Within ωB97M-V//PBE0-D3(BJ), the gas-phase reaction Y(OMe)3 → YH(OMe)2 + HCHO (remark: not checked against measurements) is found to have a ΔH_rxn at 298 K of 261.8 kJ/mol, a ΔGr at 298 K and 1 bar of 217 kJ/mol, a ΔGr at 500 K and 1 bar of 185 kJ/mol and a ΔGr at 700 K and 1 bar of 153 kJ/mol.

Within r²SCAN with HSE06 band edges, As on O's site in MgO in Fm-3m (with the pure elements as reservoirs) (remark: not checked against measurements) is found to have a formation energy with the Fermi level at midgap of 11.46 eV and a preferred defect charge q with the electron chemical potential at mid-gap of 0.00 e.

Within r²SCAN+rVV10, the reaction MoCp2H2 → MoH2(C5H5)* + C5H5* (MoCp2H2 = bis(cyclopentadienyl)dihydridomolybdenum) on pristine Pt(111) (in-plane cell area 1.07 nm²) (remark: this method missed its lab check on barriers; a higher saddle may lie on the way; its electronic state is in doubt; the path was followed in a higher electronic state) is found to have a ΔE‡ relative to the separated reactants of -2.97 eV.

Within RPBE//rev-vdW-DF2, ScI3 in R-3, No. 148 (remark: on a k-mesh that can miss the band edges) is found to have a calculated band gap of 2.1 eV.

Within LAK on r²SCAN geometries, an In atom (bonded to 4 O; to 5 O without the defect; 3.36 Å from the defect) at an O vacancy (charge +2; the missing O was bonded to 1 In, 1 Ga and 1 Zn; nearest metals In at 2.4 Å, Zn at 2.4 Å, Ga at 3.2 Å, Ga at 3.3 Å and In at 3.4 Å) in amorphous In-Ga-Zn oxide (In:Ga:Zn = 1:3:2) (remark: such values missed their lab check, which had only other elements; a learned potential made the glass; includes a lasting rearrangement of the glass) is found to have an indium-115 quadrupolar coupling C_Q of -261 MHz.

Ir(CO)(ads) → Ir(ads) + CO(ads) on IrSi(011) (Si termination, axis order b < a < c) was studied in optB88-vdW//rev-vdW-DF2 (remark: the same calculation in rev-vdW-DF2 missed its lab check), where its activation energy from the adsorbed reactant equals 1.48 eV.

Within optB88-vdW//rev-vdW-DF2, the (201) PtSi surface in Pnma, No. 62 (outer planes as cut: Pt/Si/Si/Pt at depths of 0.0/0.3/0.6/0.9 Å, axes: 5.7 × 3.6 × 6.0 Å) (remark: not checked against measurements) is found to have a γ_surf of 1.5 J m-2.

Mo3Si-on-Mo3Si(110) thermal ALD (Si-terminated starting surface, Mo(CO)6 pulse, then SiCl4 pulse, then H2 pulse) (doses: 10 Pa for 2 s then 100 Pa for 10 s then 100 Pa for 10 s, with 5 s purges) was studied in a mean-field microkinetic model on r²SCAN+rVV10//rev-vdW-DF2 (worse than guessing on published processes) (remark: this model missed its lab check; growth from the precursor alone may be false; the model has no sink for the precursor's carbon, so any that stays limits growth; no growth of Mo3Si; that may be false, as this functional puts deposition too far uphill), where its net Mo loading per cycle at T = 200 °C equals 0.00 atoms/nm², its net Si loading per cycle at T = 200 °C equals 0.00 atoms/nm², its net Mo loading per cycle at T = 300 °C equals 0.0092 atoms/nm², its net Si loading per cycle at T = 300 °C equals 0.018 atoms/nm², its net Mo loading per cycle at T = 400 °C equals 0.025 atoms/nm² and its net Si loading per cycle at T = 400 °C equals 0.051 atoms/nm².

Within r²SCAN, a monovacancy next to interstitial F (Va_Si–F_i) in diamond cubic Si (charge -1, Cs symmetry, atom: the defect's F, with 1 Si as neighbours) (remark: the ground state's spin is unsure) is found to have a maximum eigenvalue of the atom's 3×3 on-site Hessian block (all other atoms frozen) of 26.6 eV/Å², a self-force constant along the middle principal axis with the rest of the lattice frozen of 1.37 eV/Å² and a self-force constant along the softest principal axis with the rest of the lattice frozen of 1.33 eV/Å².

The reaction NH2(surface) + HF(g) → F(surface) + NH3(g) on AlN(10-10), with one NH2 on each top Al and one H on each top N, after replacing 1.1 NH2 per nm² by F (0.93 nm² slab cell) was studied in HSE06//r²SCAN+rVV10 (remark: not checked against measurements), where its average reaction energy from zero to this coverage equals -1.48 eV.

Substitutional Au on the Hf site (Au_Hf) in monoclinic HfO2 (total magnetic moment 1 μB for q = 0 and 0 μB for q = -1) was studied in HSE (remark: one charge is never the lowest (negative U); from an extrapolated curve; such values missed their lab check), where its Franck–Condon shift dFC in charge state 0, from the geometry of charge state -1 equals 1.23 eV and its dimensionless Huang–Rhys coupling constant S for the defect relaxing in charge state 0 from its charge -1 geometry equals 38.

The etch step (*C)3SiH + HCl(g) → (*C)2SiHCl + *CH (HCl breaking the Si-C back bond) on 4H-SiC(0001) surface with each topmost Si atom terminated by one H atom (A_cell = 0.98 nm²) was studied in RPBE//r²SCAN+rVV10 (remark: r2SCAN+rVV10 missed its lab check on barriers; on the hexagonally stacked one of this polytype's two terraces), where its ΔE‡ relative to the adsorbed reactants equals 2.97 eV, its saddle-point energy relative to the separated-reactant asymptote equals 3.01 eV, its energy barrier for the reverse reaction equals 1.29 eV and its overall reaction barrier, taken as the greatest climb from any state to one after it equals 3.01 eV.

the intermediate in the aqueous cleavage of the Zn-O bond of Zn(OH)(H2O)2-OZn(OH)(H2O)2 (a cluster model of an oxide of In, Ga, Zn or Sn, such as IGZO or ITO) by HF with H3O⁺ (3 further explicit waters, etchant at 1 mol/L, its parts already together, a path on which the metal first binds the new group; at this point: with the bond whole and a new group other than water on the metal) was studied in B3LYP-D4/C-PCM, where its d(Zn–O) for the bond to the leaving group equals 2.008 angstrom, its new Zn–F bond length equals 1.918 angstrom and its angle between the newly bound group and the leaving group at the reaction center equals 108 degrees.

Within B3LYP-D4/C-PCM, the third intermediate in the aqueous cleavage of the Si-O bond of SiF2-O in the ring SiF2O(SiH2O)3 (a cluster model of SiO2) by HF with H3O⁺ (3 further explicit waters, etchant at 1 mol/L, its parts already together, associative path; at this point: adduct) is found to have a d(Si–O) for the bond to the leaving group of 1.765 angstrom.

Within harmonic transition-state theory on r²SCAN+rVV10//rev-vdW-DF2, the reaction Ti(N(CH3)2)2* → Ti(CH3NCH2)(N(CH3)2)* + H* on Si/Ti-terminated C54-TiSi2(131) (axes a < b < c) (remark: the same calculation in rev-vdW-DF2 missed its lab check on barriers) is found to have a log₁₀ of the forward rate constant kf (s⁻¹) at 200 °C of 7.6, a log₁₀ of the forward rate constant kf (s⁻¹) at 300 °C of 8.3, a log₁₀ of the forward rate constant kf (s⁻¹) at 400 °C of 8.9 and a log10 of the site-normalized backward rate constant in s⁻¹ at unit coverages, 300 °C of 8.9.

The reaction [C4H7O]* + MoO2Cl2 → Cl* + [C4H7O]MoO2Cl* at a full inhibitor layer of butanal (bound by butanal → C4H7O* + ½ H2; 5.6 per nm²) on bare (100) face of TiN (in-plane cell area 1.78 nm², pressure of the gas 10 Pa) was studied in transition-state theory on rev-vdW-DF2//r²SCAN+rVV10 (remark: not checked against measurements; from a constrained structure, not a true saddle; its electronic state is in doubt; the top may be a constrained point on the way into the layer; with estimated vibrations), where its Arrhenius Ea of the reaction from the adsorbed state at 400 °C equals 1.22 eV, its log10 k_fwd (k_fwd in s⁻¹, adsorbed reactant) at 400 °C equals 2.8 and its lg(rf / s⁻¹) per site, reverse reaction excluded, T = 400 °C equals -6.7.